Formula & Case & Functional & Remark & ¹⁷O quadrupolar coupling constant C_Q [MHz] & η (EFG) \\
\hline
InGaZnO4 quenched into the amorphous state at 270 K ps⁻¹ & O atom (neighbours Ga at 1.89 Å (which has 4 O), Zn at 2.00 Å (3 O), In at 2.10 Å (6 O); 3.55 Å from the defect) at an O vacancy holding one H (charge -1; as H on metal; the missing O was bonded to 2 In and 2 Zn; nearest metals Zn at 1.8 Å, In at 2.1 Å, Zn at 2.1 Å, In at 2.4 Å and Ga at 3.3 Å) & HSE06 on r2SCAN geometries & such values missed their lab check; a learned potential made the glass; it may ionize in a larger cell; metals trap two of the electrons, and in HSE06 such forms are almost never as stable as charge +1 & -4.27 & 0.69 \\